Q: What does r2SCAN meta-GGA give for In on the Pd site in tetragonal SrPd$_{2}$As$_{2}$ (P4/mmm) (doped with 8.33% indium)?
A: The lattice constant a is 4.256 Å, the lattice constant c is 5.782 Å, the mean distance from the doped site to its 4 nearest neighbours is 2.730 Å and the change in volume per atom is 3.341 %.

Task: estimate the GGA-PBEsol result for N on the O site (next to 1 Ti and 2 V) in orthorhombic ordered Hf$_{0.5}$Ti$_{0.5}$VO$_{4}$ (Immm) (doped with 12.5% nitrogen).
Answer: lattice constant a 6.019 Å, lattice constant b 6.412 Å, lattice constant c 6.733 Å and change in volume per atom 2.701 %

Task: estimate the GGA-PBEsol result for chalcopyrite magnesium silicon nitride.
Answer: lattice constant a 4.609 Å and lattice constant c 7.994 Å

Q: What does GGA-PBEsol give for Al on the Hg site in cubic ordered Hg$_{0.75}$Zn$_{0.25}$Te (P$\bar{4}$3m) (doped with 8.33% aluminum)?
A: The lattice constant a is 6.401 Å, the mean distance from the doped site to its 4 nearest neighbours is 2.667 Å and the change in volume per atom is -0.156 %.

Q: What does PBE+D3(BJ) give for P on the Se site (next to 3 Mo) in trigonal MoVS$_{2}$Se$_{2}$ (P3m1) (1 out of 8)?
A: The lattice constant a is 3.216 Å, the lattice constant c is 11.95 Å, the mean distance from the doped site to its 3 nearest neighbours is 2.419 Å and the change in volume per atom is -1.906 %.

Q: What does GGA-PBE give for Ca on the Mg site in cubic ordered Mg$_{2}$Si$_{0.25}$Ge$_{0.75}$ (Pm$\bar{3}$m) (1 out of 16)?
A: The lattice constant a is 6.453 Å, the mean distance from the doped site to its 4 nearest neighbours is 2.853 Å and the change in volume per atom is 2.655 %.

Q: What does DFT-LDA give for Br on the S site in monoclinic Mg$_{3}$S$_{2}$Se (C2/m) (+2% biaxial strain in the (11$\bar{2}$0) plane (cubic {110}), 1 in 8 substituted)?
A: The lattice constant a is 6.523 Å, the lattice constant b is 3.706 Å, the lattice constant c is 9.226 Å, the mean distance from the doped site to its 6 nearest neighbours is 2.793 Å and the change in volume per atom is 1.459 %.

Task: estimate the r2SCAN meta-GGA result for Zn on the B site (site 1 of 4) in trigonal GaB$_{2}$As$_{3}$ (P3m1) (1 out of 16).
Answer: lattice constant a 3.599 Å, lattice constant c 18.01 Å, mean distance from the doped site to its 4 nearest neighbours 2.325 Å and change in volume per atom 1.689 %

Task: estimate the GGA-PBEsol result for orthorhombic SrSnO$_{3}$ (strontium stannate) (Imma).
Answer: lattice constant a 5.718 Å, lattice constant b 8.055 Å and lattice constant c 5.773 Å

Task: estimate the rVV10 result for I on the Se site (site 1 of 2) in monoclinic ordered GeS$_{0.25}$Se$_{0.5}$Te$_{0.25}$ (Pm) (1 out of 8).
Answer: lattice constant a 4.610 Å, lattice constant b 3.966 Å, lattice constant c 11.36 Å, mean distance from the doped site to its 3 nearest neighbours 3.063 Å and change in volume per atom 1.143 %

Q: What does r2SCAN meta-GGA give for F on the O site (site 4 of 8) in monoclinic ordered Mg$_{0.75}$Zn$_{0.25}$O (Cm) (doped with 6.25% fluorine)?
A: The lattice constant a is 10.41 Å, the lattice constant b is 3.513 Å, the lattice constant c is 10.42 Å, the mean distance from the doped site to its 5 nearest neighbours is 2.192 Å and the change in volume per atom is 2.120 %.

Q: What does GGA-PBE give for orthorhombic TiPtSi$_{2}$ (Pmc2$_{1}$)?
A: The lattice constant a is 3.843 Å, the lattice constant b is 4.680 Å, the lattice constant c is 6.653 Å, the density is 8.301 g/cm³, the mean distance to the nearest neighbour is 2.432 Å and the shortest distance between two atoms is 2.424 Å.

Task: estimate the GGA-PBEsol result for tetragonal Pb$_{3}$STe$_{2}$ (I4/mmm).
Answer: lattice constant a 4.452 Å and lattice constant c 18.76 Å

Task: estimate the r2SCAN+D3(BJ) result for 2H-SnS2 (P-3m1).
Answer: lattice constant a 3.658 Å and lattice constant c 5.943 Å
Experimentally, it has a = 3.64, c = 5.87 Å (trigonal).

Task: estimate the GGA-PBEsol result for 4H-zinc sulphide.
Answer: lattice constant a 3.787 Å and lattice constant c 12.40 Å
Experiment gives it a = 3.82, c = 12.48 Å (4H).

Task: estimate the DFT-LDA result for rhombohedral ordered Cd$_{0.4}$Zn$_{0.6}$S$_{0.6}$Se$_{0.4}$ (R3m).
Answer: lattice constant a 3.950 Å, lattice constant c 48.83 Å, density 5.098 g/cm³, mean distance to the nearest neighbour 2.398 Å and shortest distance between two atoms 2.285 Å